| formula | space group | system | theory | remark | result |
|---|---|---|---|---|---|
| hexagonal HfB₂ | - | +2% strain applied along the [0001] axis | AM05 | - | D(E) averaged from about 0.2 eV below to about 0.2 eV above E_F 0.101 states/eV per atom; strain-induced change in total energy 5.255 meV atom⁻¹; uniaxial stress σ (positive in tension) 8.745 GPa |
| ScBi₂S₄ | R-3m, No. 166 | fixed ScBi₂Se₄ cell | r²SCAN+rVV10 | doubtful: a control may not isolate what it is meant to, or may not be quite as described | D(E) averaged from about 0.2 eV below to about 0.2 eV above E_F 0.709 states/eV per atom |
| CaAu₄In₂ | I4/mmm, No. 139 | biaxial ε_∥ = -1%, (100) plane | PBEsol | - | D(E) averaged from about 0.2 eV below to about 0.2 eV above E_F 0.298 states/eV per atom; strain-induced change in total energy 1.708 meV atom⁻¹; average of the two in-plane principal stresses (tension taken as positive) -1.356 GPa |
| Y₂HfCu₆ | P6/mmm, No. 191 | - | HSE06 | - | D(E) averaged from about 0.2 eV below to about 0.2 eV above E_F 0.586 states/eV per atom |
| PbZn4S5 | I4/mmm | - | HSE06 | - | D(E) averaged from about 0.2 eV below to about 0.2 eV above E_F 0.059 states/eV per atom |
| ScTiNi₄Al₂ | P-6m2, No. 187 | - | HSE06 | - | D(E) averaged from about 0.2 eV below to about 0.2 eV above E_F 0.613 states/eV per atom; arithmetic mean of the Voigt and Reuss shear moduli 40.09 GPa; Hill Young's modulus E_H 110.0 GPa; stiffness matrix element C11 228.7 GPa; stiffness matrix element C12 107.8 GPa; stiffness matrix element C13 104.8 GPa |
| NiRhAl2 | Imm2 | on the lattice of NiAgAl2 | PBEsol | - | D(E) averaged from about 0.2 eV below to about 0.2 eV above E_F 0.685 states/eV per atom; mean carrier speed at the Fermi energy 3.638 10⁵ m/s |
| TiTaRuCo₃ | R3m, No. 160 | - | mBEEF | - | D(E) averaged from about 0.2 eV below to about 0.2 eV above E_F 1.272 states/eV per atom |
| V₅Ir | Cmmm, No. 65 | biaxial ε_∥ = +3%, (100) plane | TM | - | D(E) averaged from about 0.2 eV below to about 0.2 eV above E_F 0.870 states/eV per atom |
| Ti2Sn | P63/mmc | +1.2% shear strain between [1-100] and [0001] | v2-sregTM | doubtful: the average over energy may be far from the value at the Fermi level itself, and can even change the other way | D(E) averaged from about 0.2 eV below to about 0.2 eV above E_F 0.558 states/eV per atom |
| Ta3Ir4Al | P4/mmm | - | PBEsol | - | D(E) averaged from about 0.2 eV below to about 0.2 eV above E_F 0.593 states/eV per atom |
| Nb₄GaC₂Sb | P-6m2, No. 187 | under 3 GPa pressure | WC | - | D(E) averaged from about 0.2 eV below to about 0.2 eV above E_F 0.378 states/eV per atom |
| BaIr₂Cd₅ | Immm, No. 71 | fixed BaIr₂In₅ cell | PBEsol | - | D(E) averaged from about 0.2 eV below to about 0.2 eV above E_F 0.439 states/eV per atom |
| MnNi₅Cu₂ | I4/mmm, No. 139 | under 4 GPa pressure | r²SCAN | - | D(E) averaged from about 0.2 eV below to about 0.2 eV above E_F 0.532 states/eV per atom; spin polarization P close to the Fermi level -47.13 %; largest atomic spin magnetic moment 3.482 μB |
| La₂PdP₂ | P6₃/mmc, No. 194 | under 1.5 GPa pressure | PBEsol | - | D(E) averaged from about 0.2 eV below to about 0.2 eV above E_F 0.307 states/eV per atom |
| CaMn₂C₂ | Fddd, No. 70 | treated as non-magnetic | v2-sregTM | - | D(E) averaged from about 0.2 eV below to about 0.2 eV above E_F 1.034 states/eV per atom |
| MgRuIn | Amm2, No. 38 | (001)-plane biaxial strain: -3.6%, cell clamped out of plane | r²SCAN+D3(BJ) | - | D(E) averaged from about 0.2 eV below to about 0.2 eV above E_F 0.338 states/eV per atom; strain-induced change in total energy 44.58 meV atom⁻¹; average of the two in-plane principal stresses (tension taken as positive) -13.04 GPa |
| Y₂O | P-3m1, No. 164 | fixed Sc₂O cell | BLYP | - | D(E) averaged from about 0.2 eV below to about 0.2 eV above E_F 0.912 states/eV per atom; mean carrier speed at the Fermi energy 2.374 10⁵ m/s |
| V₅S₄ | I4/m, No. 87 | - | PBEsol | - | D(E) averaged from about 0.2 eV below to about 0.2 eV above E_F 0.630 states/eV per atom |
| HfTiPd₂Ge₄ | P4mm, No. 99 | fixed HfTiNi₂Ge₄ cell | HSE06 | - | D(E) averaged from about 0.2 eV below to about 0.2 eV above E_F 0.345 states/eV per atom; arithmetic mean of the Voigt and Reuss shear moduli 83.14 GPa; Hill Young's modulus E_H 216.8 GPa; stiffness matrix element C11 268.6 GPa; stiffness matrix element C12 156.5 GPa; stiffness matrix element C13 130.3 GPa |
| WMn₂Al | P4/mmm, No. 123 | fixed WMn₂In cell | rSCAN | - | D(E) averaged from about 0.2 eV below to about 0.2 eV above E_F 0.547 states/eV per atom; mean carrier speed at the Fermi energy 3.500 10⁵ m/s; spin polarization P close to the Fermi level 40.10 %; largest atomic spin magnetic moment 3.456 μB |
| W₃Mo₄ | Fmm2, No. 42 | - | SCAN | - | D(E) averaged from about 0.2 eV below to about 0.2 eV above E_F 0.529 states/eV per atom |
| Zr₄FeNiSb₂ | Pm, No. 6 | - | rVV10 | - | D(E) averaged from about 0.2 eV below to about 0.2 eV above E_F 0.832 states/eV per atom |
| Mn₂FeAs | F-43m, No. 216 | +1% strain applied along the [111] axis | r²SCAN | doubtful | D(E) averaged from about 0.2 eV below to about 0.2 eV above E_F 0.428 states/eV per atom; mean carrier speed at the Fermi energy 2.753 10⁵ m/s; spin polarization P close to the Fermi level 96.82 %; largest atomic spin magnetic moment 3.023 μB |
| TiCo₃B₂ | P6/mmm, No. 191 | - | TASK | - | D(E) averaged from about 0.2 eV below to about 0.2 eV above E_F 0.441 states/eV per atom; spin polarization P close to the Fermi level 19.19 %; largest atomic spin magnetic moment 0.451 μB |
| PdIn₅ | P4/mmm, No. 123 | -1.5% strain applied along the [110] axis | optB88-vdW | - | D(E) averaged from about 0.2 eV below to about 0.2 eV above E_F 0.386 states/eV per atom |
| AlMo₈ | I4/mmm, No. 139 | - | HSE06 | - | D(E) averaged from about 0.2 eV below to about 0.2 eV above E_F 0.442 states/eV per atom |
| CoSn₄ | P4/nbm, No. 125 | - | HISS | doubtful | D(E) averaged from about 0.2 eV below to about 0.2 eV above E_F 0.283 states/eV per atom |
| Ge₂Sn₃C₃ | Pm, No. 6 | +1.5% strain applied along the [100] axis | TASK | - | D(E) averaged from about 0.2 eV below to about 0.2 eV above E_F 0.033 states/eV per atom |
| NiPt₂PdSi₄ | Pm, No. 6 | - | LDA | doubtful: the average over energy may be far from the value at the Fermi level itself, and can even change the other way | D(E) averaged from about 0.2 eV below to about 0.2 eV above E_F 0.273 states/eV per atom |
| HgBe₃S₃Te | R3m, No. 160 | - | LAK | - | D(E) averaged from about 0.2 eV below to about 0.2 eV above E_F 0.198 states/eV per atom |
| ZrCuAl | P-62m, No. 189 | - | HSE06 | - | D(E) averaged from about 0.2 eV below to about 0.2 eV above E_F 0.269 states/eV per atom; arithmetic mean of the Voigt and Reuss shear moduli 76.67 GPa; Hill Young's modulus E_H 191.6 GPa; stiffness matrix element C11 216.5 GPa; stiffness matrix element C12 74.99 GPa; stiffness matrix element C13 95.15 GPa |